compound & space group & system & method & result \\
\hline
Ga$_2$InAlAs$_3$Sb & Amm2 & +3% biaxial strain in the (001) plane & DFT-r2SCAN & energy relative to the unstrained cell 13.24 meV/atom; mean in-plane stress, positive in tension 2.645 GPa \\
Nb$_4$AsP$_3$ & Pmm2 & -1.5% biaxial strain in the (001) plane & PET-MAD-S 1.6 (machine-learned potential) & energy relative to the unstrained cell 7.093 meV/atom; mean in-plane stress, positive in tension -4.744 GPa \\
hexagonal Al$_4$SiC$_4$ & - & +2.25% uniaxial strain along [11-20] & r2SCAN+D3(BJ)-ATM & energy relative to the unstrained cell 5.776 meV/atom; uniaxial stress, positive in tension 7.295 GPa \\
Nb$_3$TaAs$_2$P$_2$ & Cm & -1.2% biaxial strain in the (001) plane & DFT-r2SCAN & energy relative to the unstrained cell 4.511 meV/atom; mean in-plane stress, positive in tension -3.696 GPa \\